Computed values

R32 Ni3Se2(10-11) on I4mm Pb2ZrTiO6(110) [perovskite (100)] | r2SCAN+rVV10 with HSE06 band edges (remark: this method failed a lab check: a barrier's change between two metals on one substrate) | p-SBH: 2.34 eV
amorphous Al2Ti2O7 on 4H-SiC | r2SCAN with hybrid band edges (remark: a learned potential made the glass) | valence band offset (VBO, barrier for holes): 2.45 eV
PtTa–a-SiO2 interface | r2SCAN with HSE06 band edges (remark: a learned potential made the glass; doubtful) | p-SBH: 4.94 eV
Hf3Zr–a-ZrO2 interface | r2SCAN with HSE06 band edges (remark: a learned potential made the glass; doubtful) | p-SBH: 4.21 eV
V3B4(112) [Immm] on top of Bi2Se3(0001) [R-3m] | r2SCAN+rVV10 with HSE06 band edges (remark: this method failed a lab check: a barrier's change between two metals on one substrate) | p-SBH: 0.863 eV
a-Ti0.6Ga0.4O1.8/GaN interface | r2SCAN with hybrid band edges (remark: a learned potential made the glass) | valence band offset (VBO, barrier for holes): 0.965 eV
Ru–a-SiO2 interface | r2SCAN with HSE06 band edges (remark: a learned potential made the glass; doubtful) | p-SBH: 4.82 eV
Zn3Ta–a-Al2O3 interface | r2SCAN with HSE06 band edges (remark: a learned potential made the glass; doubtful) | p-SBH: 4.50 eV
amorphous Y0.6Al0.4O1.5 on 4H-SiC | r2SCAN with hybrid band edges (remark: a learned potential made the glass) | valence band offset (VBO, barrier for holes): 2.31 eV
CoPt(001) [P4/mmm] on top of ZrO2(111) [Fm-3m], fit 2 | r2SCAN+rVV10 with HSE06 band edges (remark: this method failed a lab check: a barrier's change between two metals on one substrate) | p-SBH: 3.63 eV
NdHg(100) [Pm-3m] on top of Bi2O2Te(112) [I4/mmm] | r2SCAN+rVV10 with HSE06 band edges (remark: this method failed a lab check: a barrier's change between two metals on one substrate; 4f levels left out) | p-SBH: 0.672 eV
amorphous Sc0.8Sn0.2O1.6 on 4H-SiC | r2SCAN with hybrid band edges (remark: a learned potential made the glass) | valence band offset (VBO, barrier for holes): 1.49 eV
a-Si0.8B0.2O1.38N0.35/GaN interface | r2SCAN with hybrid band edges (remark: a learned potential made the glass) | valence band offset (VBO, barrier for holes): 1.18 eV
NbTi–a-Al2O3 interface | r2SCAN with HSE06 band edges (remark: a learned potential made the glass; doubtful) | p-SBH: 4.51 eV
Au3Ti–a-HfO2 interface | r2SCAN with HSE06 band edges (remark: a learned potential made the glass; doubtful) | p-SBH: 3.89 eV
Pt3Y–a-Al2O3 interface | r2SCAN with HSE06 band edges (remark: a learned potential made the glass; doubtful) | p-SBH: 3.74 eV